First-principles data

Ag3MnI6O18 (P-1) was studied in r2SCAN shifted to the HSE06 gap, where its refractive index at long wavelengths equals 2.13, its electronic permittivity equals 4.53, its refractive index at 589 nm equals 2.22, its birefringence at long wavelengths equals 0.160, its birefringence at 589 nm equals 0.225 and its onset of direct absorption at 1 per μm equals 2.59 eV.